Relaxed structures from a DFT study of Al(CH3)Cl2 adsorbed on Rh(100)

They can include metastable forms and reference structures, such as a clean host or a free molecule. Learned potentials proposed many of the starting structures, and made any amorphous part.

A slab (AlCCl2H3Rh80), relaxed in rev-vdW-DF2 with the first 48 atoms held:
87
Lattice="10.7803 0 0 0 10.7803 0 0 0 25" pbc="T T F"
Rh 0 0 6
Rh 2.695 0 6
Rh 5.39 0 6
Rh 8.085 0 6
Rh 0 2.695 6
Rh 2.695 2.695 6
Rh 5.39 2.695 6
Rh 8.085 2.695 6
Rh 0 5.39 6
Rh 2.695 5.39 6
Rh 5.39 5.39 6
Rh 8.085 5.39 6
Rh 0 8.085 6
Rh 2.695 8.085 6
Rh 5.39 8.085 6
Rh 8.085 8.085 6
Rh 1.347 1.347 7.906
Rh 4.043 1.347 7.906
Rh 6.738 1.347 7.906
Rh 9.433 1.347 7.906
Rh 1.347 4.043 7.906
Rh 4.043 4.043 7.906
Rh 6.738 4.043 7.906
Rh 9.433 4.043 7.906
Rh 1.347 6.738 7.906
Rh 4.043 6.738 7.906
Rh 6.738 6.738 7.906
Rh 9.433 6.738 7.906
Rh 1.347 9.433 7.906
Rh 4.043 9.433 7.906
Rh 6.738 9.433 7.906
Rh 9.433 9.433 7.906
Rh 0 0 9.811
Rh 2.695 0 9.811
Rh 5.39 0 9.811
Rh 8.085 0 9.811
Rh 0 2.695 9.811
Rh 2.695 2.695 9.811
Rh 5.39 2.695 9.811
Rh 8.085 2.695 9.811
Rh 0 5.39 9.811
Rh 2.695 5.39 9.811
Rh 5.39 5.39 9.811
Rh 8.085 5.39 9.811
Rh 0 8.085 9.811
Rh 2.695 8.085 9.811
Rh 5.39 8.085 9.811
Rh 8.085 8.085 9.811
Rh 1.352 1.347 11.731
Rh 4.044 1.346 11.73
Rh 9.437 1.342 11.74
Rh 6.733 1.355 11.722
Rh 1.348 4.043 11.727
Rh 4.048 4.043 11.722
Rh 6.739 4.043 11.729
Rh 9.433 4.043 11.733
Rh 1.352 6.738 11.731
Rh 4.044 6.739 11.73
Rh 6.733 6.73 11.722
Rh 9.437 6.743 11.74
Rh 4.034 9.433 11.734
Rh 6.741 9.433 11.727
Rh 1.333 9.433 11.762
Rh 9.449 9.433 11.75
Rh 0.003 2.711 13.549
Rh 0.003 5.374 13.55
Rh 2.713 0.007 13.555
Rh 5.396 0.001 13.55
Rh 10.775 0.024 13.647
Rh 2.702 2.7 13.551
Rh 5.393 2.694 13.555
Rh 8.079 2.694 13.555
Rh 2.702 5.385 13.551
Rh 5.393 5.391 13.555
Rh 8.079 5.392 13.555
Rh 2.713 8.079 13.555
Rh 5.396 8.084 13.551
Rh 8.077 8.093 13.56
Rh 10.776 8.062 13.647
Rh 8.076 10.772 13.56
Al 9.347 9.434 15.55
Cl 0.09 0.38 16.012
Cl 0.085 7.703 16.011
H 7.405 8.534 16.971
C 8.035 9.435 17.016
H 7.382 10.317 16.952
H 8.568 9.452 17.98

A slab (AlCCl2H3Rh80), relaxed in rev-vdW-DF2 with the first 48 atoms held:
87
Lattice="10.7803 0 0 0 10.7803 0 0 0 25" pbc="T T F"
Rh 0 0 6
Rh 2.695 0 6
Rh 5.39 0 6
Rh 8.085 0 6
Rh 0 2.695 6
Rh 2.695 2.695 6
Rh 5.39 2.695 6
Rh 8.085 2.695 6
Rh 0 5.39 6
Rh 2.695 5.39 6
Rh 5.39 5.39 6
Rh 8.085 5.39 6
Rh 0 8.085 6
Rh 2.695 8.085 6
Rh 5.39 8.085 6
Rh 8.085 8.085 6
Rh 1.347 1.347 7.906
Rh 4.043 1.347 7.906
Rh 6.738 1.347 7.906
Rh 9.433 1.347 7.906
Rh 1.347 4.043 7.906
Rh 4.043 4.043 7.906
Rh 6.738 4.043 7.906
Rh 9.433 4.043 7.906
Rh 1.347 6.738 7.906
Rh 4.043 6.738 7.906
Rh 6.738 6.738 7.906
Rh 9.433 6.738 7.906
Rh 1.347 9.433 7.906
Rh 4.043 9.433 7.906
Rh 6.738 9.433 7.906
Rh 9.433 9.433 7.906
Rh 0 0 9.811
Rh 2.695 0 9.811
Rh 5.39 0 9.811
Rh 8.085 0 9.811
Rh 0 2.695 9.811
Rh 2.695 2.695 9.811
Rh 5.39 2.695 9.811
Rh 8.085 2.695 9.811
Rh 0 5.39 9.811
Rh 2.695 5.39 9.811
Rh 5.39 5.39 9.811
Rh 8.085 5.39 9.811
Rh 0 8.085 9.811
Rh 2.695 8.085 9.811
Rh 5.39 8.085 9.811
Rh 8.085 8.085 9.811
Rh 1.351 1.348 11.724
Rh 4.042 1.345 11.729
Rh 9.437 1.349 11.722
Rh 6.737 1.353 11.728
Rh 1.345 4.046 11.733
Rh 4.028 4.031 11.714
Rh 6.752 4.045 11.738
Rh 9.438 4.045 11.733
Rh 1.345 6.736 11.731
Rh 4.052 6.758 11.738
Rh 1.351 9.435 11.725
Rh 4.05 9.431 11.739
Rh 6.737 9.431 11.744
Rh 9.428 9.428 11.731
Rh 6.752 6.736 11.755
Rh 9.419 6.742 11.754
Rh 5.386 0.023 13.548
Rh 8.095 0.019 13.541
Rh 5.38 5.377 13.532
Rh 0.004 0.002 13.553
Rh 2.692 0.001 13.556
Rh 0.005 2.69 13.552
Rh 2.695 2.695 13.555
Rh 5.385 2.705 13.552
Rh 8.089 2.674 13.55
Rh 0.018 5.389 13.554
Rh 2.704 5.387 13.551
Rh 0.019 8.093 13.554
Rh 2.673 8.087 13.556
Rh 5.33 8.073 13.632
Rh 8.147 8.113 13.618
Rh 8.074 5.373 13.652
Al 6.253 5.96 15.74
Cl 6.744 8.269 15.681
Cl 8.388 5.189 16.052
C 5.189 5.642 17.35
H 4.23 6.176 17.287
H 4.975 4.568 17.458
H 5.726 5.984 18.248

A slab (AlCCl2H3Rh80), relaxed in rev-vdW-DF2 with the first 48 atoms held:
87
Lattice="10.7803 0 0 0 10.7803 0 0 0 25" pbc="T T F"
Rh 0 0 6
Rh 2.695 0 6
Rh 5.39 0 6
Rh 8.085 0 6
Rh 0 2.695 6
Rh 2.695 2.695 6
Rh 5.39 2.695 6
Rh 8.085 2.695 6
Rh 0 5.39 6
Rh 2.695 5.39 6
Rh 5.39 5.39 6
Rh 8.085 5.39 6
Rh 0 8.085 6
Rh 2.695 8.085 6
Rh 5.39 8.085 6
Rh 8.085 8.085 6
Rh 1.347 1.347 7.906
Rh 4.043 1.347 7.906
Rh 6.738 1.347 7.906
Rh 9.433 1.347 7.906
Rh 1.347 4.043 7.906
Rh 4.043 4.043 7.906
Rh 6.738 4.043 7.906
Rh 9.433 4.043 7.906
Rh 1.347 6.738 7.906
Rh 4.043 6.738 7.906
Rh 6.738 6.738 7.906
Rh 9.433 6.738 7.906
Rh 1.347 9.433 7.906
Rh 4.043 9.433 7.906
Rh 6.738 9.433 7.906
Rh 9.433 9.433 7.906
Rh 0 0 9.811
Rh 2.695 0 9.811
Rh 5.39 0 9.811
Rh 8.085 0 9.811
Rh 0 2.695 9.811
Rh 2.695 2.695 9.811
Rh 5.39 2.695 9.811
Rh 8.085 2.695 9.811
Rh 0 5.39 9.811
Rh 2.695 5.39 9.811
Rh 5.39 5.39 9.811
Rh 8.085 5.39 9.811
Rh 0 8.085 9.811
Rh 2.695 8.085 9.811
Rh 5.39 8.085 9.811
Rh 8.085 8.085 9.811
Rh 4.048 1.346 11.721
Rh 6.737 1.347 11.723
Rh 9.423 1.338 11.71
Rh 1.354 1.357 11.74
Rh 6.734 4.043 11.727
Rh 9.443 4.049 11.74
Rh 4.041 6.736 11.72
Rh 6.739 6.739 11.722
Rh 9.431 6.744 11.721
Rh 1.347 9.429 11.727
Rh 4.044 9.434 11.722
Rh 6.74 9.435 11.717
Rh 9.432 9.433 11.724
Rh 1.353 4.048 11.776
Rh 4.022 4.036 11.765
Rh 1.341 6.718 11.765
Rh 10.776 0.007 13.547
Rh 5.417 2.685 13.549
Rh 8.093 2.691 13.547
Rh 5.401 5.396 13.538
Rh 8.063 5.395 13.54
Rh 2.701 8.096 13.538
Rh 5.398 8.093 13.543
Rh 8.082 8.09 13.55
Rh 10.77 8.112 13.549
Rh 2.7 10.758 13.54
Rh 5.395 10.777 13.55
Rh 8.088 0.002 13.552
Rh 10.77 2.685 13.554
Rh 2.734 2.635 13.668
Rh 2.753 5.447 13.706
Rh 10.72 5.429 13.668
Al 1.43 4.124 15.268
C 3.014 5.705 15.833
H 4.08 5.489 15.996
H 2.799 6.771 15.998
Cl 2.443 2.389 16.22
Cl 10.475 5.138 16.219
H 2.502 5.192 16.683

A slab (AlCCl2H3Rh80), relaxed in rev-vdW-DF2 with the first 48 atoms held:
87
Lattice="10.7803 0 0 0 10.7803 0 0 0 25" pbc="T T F"
Rh 0 0 6
Rh 2.695 0 6
Rh 5.39 0 6
Rh 8.085 0 6
Rh 0 2.695 6
Rh 2.695 2.695 6
Rh 5.39 2.695 6
Rh 8.085 2.695 6
Rh 0 5.39 6
Rh 2.695 5.39 6
Rh 5.39 5.39 6
Rh 8.085 5.39 6
Rh 0 8.085 6
Rh 2.695 8.085 6
Rh 5.39 8.085 6
Rh 8.085 8.085 6
Rh 1.347 1.347 7.906
Rh 4.043 1.347 7.906
Rh 6.738 1.347 7.906
Rh 9.433 1.347 7.906
Rh 1.347 4.043 7.906
Rh 4.043 4.043 7.906
Rh 6.738 4.043 7.906
Rh 9.433 4.043 7.906
Rh 1.347 6.738 7.906
Rh 4.043 6.738 7.906
Rh 6.738 6.738 7.906
Rh 9.433 6.738 7.906
Rh 1.347 9.433 7.906
Rh 4.043 9.433 7.906
Rh 6.738 9.433 7.906
Rh 9.433 9.433 7.906
Rh 0 0 9.811
Rh 2.695 0 9.811
Rh 5.39 0 9.811
Rh 8.085 0 9.811
Rh 0 2.695 9.811
Rh 2.695 2.695 9.811
Rh 5.39 2.695 9.811
Rh 8.085 2.695 9.811
Rh 0 5.39 9.811
Rh 2.695 5.39 9.811
Rh 5.39 5.39 9.811
Rh 8.085 5.39 9.811
Rh 0 8.085 9.811
Rh 2.695 8.085 9.811
Rh 5.39 8.085 9.811
Rh 8.085 8.085 9.811
Rh 1.346 1.342 11.725
Rh 6.742 1.341 11.725
Rh 4.047 1.368 11.729
Rh 9.435 1.369 11.727
Rh 4.036 4.035 11.727
Rh 9.439 4.04 11.726
Rh 1.36 4.054 11.735
Rh 1.339 6.743 11.725
Rh 4.046 6.721 11.74
Rh 6.744 6.744 11.731
Rh 9.428 6.719 11.729
Rh 1.358 9.423 11.745
Rh 4.039 9.44 11.732
Rh 6.724 9.417 11.748
Rh 9.437 9.435 11.727
Rh 6.727 4.054 11.751
Rh 0.001 0.005 13.558
Rh 2.694 0.021 13.558
Rh 5.393 0.009 13.568
Rh 5.356 2.647 13.587
Rh 0.02 2.69 13.554
Rh 2.677 2.674 13.556
Rh 8.138 2.652 13.584
Rh 2.643 5.357 13.585
Rh 5.388 5.385 13.594
Rh 8.138 5.421 13.587
Rh 10.779 5.392 13.551
Rh 2.644 8.13 13.585
Rh 5.414 8.123 13.623
Rh 8.108 8.1 13.572
Rh 10.761 8.086 13.556
Rh 8.099 10.776 13.563
Cl 6.807 3.968 15.188
Cl 3.942 6.786 15.191
Al 6.784 9.48 15.285
C 6.742 9.445 17.248
H 7.216 8.526 17.625
H 5.703 9.477 17.609
H 7.282 10.31 17.659

A slab (AlCCl2H3Rh80), relaxed in rev-vdW-DF2 with the first 48 atoms held:
87
Lattice="10.7803 0 0 0 10.7803 0 0 0 25" pbc="T T F"
Rh 0 0 6
Rh 2.695 0 6
Rh 5.39 0 6
Rh 8.085 0 6
Rh 0 2.695 6
Rh 2.695 2.695 6
Rh 5.39 2.695 6
Rh 8.085 2.695 6
Rh 0 5.39 6
Rh 2.695 5.39 6
Rh 5.39 5.39 6
Rh 8.085 5.39 6
Rh 0 8.085 6
Rh 2.695 8.085 6
Rh 5.39 8.085 6
Rh 8.085 8.085 6
Rh 1.347 1.347 7.906
Rh 4.043 1.347 7.906
Rh 6.738 1.347 7.906
Rh 9.433 1.347 7.906
Rh 1.347 4.043 7.906
Rh 4.043 4.043 7.906
Rh 6.738 4.043 7.906
Rh 9.433 4.043 7.906
Rh 1.347 6.738 7.906
Rh 4.043 6.738 7.906
Rh 6.738 6.738 7.906
Rh 9.433 6.738 7.906
Rh 1.347 9.433 7.906
Rh 4.043 9.433 7.906
Rh 6.738 9.433 7.906
Rh 9.433 9.433 7.906
Rh 0 0 9.811
Rh 2.695 0 9.811
Rh 5.39 0 9.811
Rh 8.085 0 9.811
Rh 0 2.695 9.811
Rh 2.695 2.695 9.811
Rh 5.39 2.695 9.811
Rh 8.085 2.695 9.811
Rh 0 5.39 9.811
Rh 2.695 5.39 9.811
Rh 5.39 5.39 9.811
Rh 8.085 5.39 9.811
Rh 0 8.085 9.811
Rh 2.695 8.085 9.811
Rh 5.39 8.085 9.811
Rh 8.085 8.085 9.811
Rh 4.045 1.355 11.726
Rh 9.431 1.355 11.726
Rh 1.347 4.046 11.726
Rh 4.033 4.033 11.708
Rh 6.738 4.041 11.725
Rh 9.442 4.033 11.708
Rh 4.043 6.729 11.73
Rh 9.433 6.729 11.73
Rh 1.348 9.432 11.726
Rh 4.037 9.438 11.72
Rh 6.738 9.431 11.733
Rh 9.438 9.438 11.72
Rh 1.348 1.329 11.755
Rh 6.737 1.326 11.763
Rh 1.348 6.758 11.763
Rh 6.738 6.761 11.771
Rh 0.017 0.04 13.58
Rh 2.679 0.04 13.58
Rh 5.405 0.039 13.583
Rh 8.07 0.039 13.582
Rh 2.697 2.719 13.554
Rh 5.385 2.715 13.556
Rh 8.091 2.715 13.555
Rh 10.779 2.719 13.555
Rh 2.697 5.366 13.557
Rh 5.383 5.357 13.568
Rh 8.092 5.357 13.567
Rh 10.778 5.366 13.557
Rh 2.675 8.05 13.581
Rh 8.079 8.05 13.62
Rh 0.019 8.05 13.581
Rh 5.397 8.05 13.621
Cl 4.018 9.456 15.18
Cl 9.457 9.457 15.179
Al 6.737 6.644 15.284
C 6.736 6.721 17.246
H 5.729 6.959 17.621
H 7.433 7.496 17.6
H 7.046 5.754 17.669
